Calculated properties

Calculations on LiPt2Cu (R-3m) with r²SCAN yield a 300 K resistivity of 8-nm-wide square nanowires calculated with the r²SCAN functional of 7.8 μΩ-cm.
With r²SCAN, we obtain for orthorhombic YNiAl₃ (Pnma) a total magnetic moment per atom of 0.00 μB per atom.
With GGA-PBEsol, we obtain for rhombohedral U₂Ru₃Ga (R3̄m) an E_form of -0.27 eV per atom.
Calculations on Y2MgZrSb2 (P-4m2) with r²SCAN yield a V/N of 25.3 Å3/atom.
Calculations on orthorhombic SnO (Pmc2₁) with derived from perturbation theory for the dielectric response (r²SCAN) yield an in-plane optical anisotropy Δn of 0.269.
Calculations on LiScZnP2 (P3m1) with HSE06 yield a calculated energy band gap of 0.82 eV.
With r²SCAN, we obtain for RhSi2P2 (P21/c) (element: Rh) an average Rh 3d5/2 screening shift of 0.66 eV.
Calculations on NaScS2 (R-3m) (temperature: 300, bands: hse06, carriers: holes, doping: 19) with AMSET (r²SCAN's bands fitted to HSE06's, with spin-orbit coupling) yield a relative contribution of polar optical phonons to hole scattering in the pure crystal at 300 K of 94 %, an inverse hole lifetime due to polar phonons in the impurity-free crystal at 300 K of 87.9 per ps and an AMSET thermopower at 300 K for 10¹⁹ cm⁻³ hole doping of 287 μV/K.